Compound, Case, Method, Remark, Result
Co(0001) (clean surface), "C atom (bonded to 3 H and N; one of 3 alike) of intact adsorbed NMe3, coverage 1.19 per nm²", RPBE ΔSCF on r²SCAN+rVV10 geometries, "its lab check passed, but had no case like this", "C 1s binding energy (referenced to the Fermi level, calibrated to one measured line) 285.61 eV"
a-InGaZnO (In:Ga:Zn = 3:2:1), "O atom (bonded to 2 In and 1 Ga; 3.38 Å from the defect) at interstitial H (charge -1; as H on metal; nearest metals In at 1.8 Å, In at 2.2 Å, Ga at 3.0 Å, Zn at 3.6 Å and In at 3.7 Å)", r2SCAN meta-GGA, "not checked against measurements; a learned potential made the glass; usually not the lowest form at this charge; includes a lasting rearrangement of the glass; without the cell's charged background, about 0.2 eV higher per unit of positive charge; with the core hole its sign may differ", "initial-state O 1s core-level binding energy shift relative to the O average in the defect-free film 0.04 eV; ΔE_B(O 1s, initial state) with respect to the same site in the defect-free cell -0.04 eV"
pristine β-Si3N4(0001), "C atom (bonded to 2 H, N and C; C-N 1.49 Å, C-C 1.52 Å) of intact adsorbed SiH2(NEt2)2, coverage 0.67 per nm²", HSE06 ΔSCF on r²SCAN+rVV10 geometries, "its lab check passed, but had no case like this; the surface is metastable, as it has a lower form; partly dissociated, with a bond stretched by over 18%; at best metastable, as a reacted form is lower", "C 1s core ionization energy (relative to the vacuum level of the surface with no adsorbate, calibrated using one experimental peak) 290.80 eV"
cubic diamond (C), "tin–vacancy pair, net spin 1 μB at charge +1 and 2 μB at charge 0", DD-r²SCAN, "from an extrapolated curve; such barriers missed their lab check, and real ones can be far lower", classical hole capture barrier at charge 0 from the configuration coordinate diagram 2.47 eV